Computed values

amorphous InGaZnO4 (cooled at 270 K/ps), O atom (bonded to 2 In and 1 Zn; 2.73 Å from the defect) at interstitial H (charge -1; as H on metal; nearest metals In at 1.8 Å, In at 2.8 Å, Zn at 3.1 Å, Ga at 3.1 Å and Zn at 3.3 Å)
functional: LAK on r2SCAN geometries
remark: such values missed their lab check; a learned potential made the glass; usually not the lowest form at this charge
quadrupole coupling C_Q of ¹⁷O: 4.00 MHz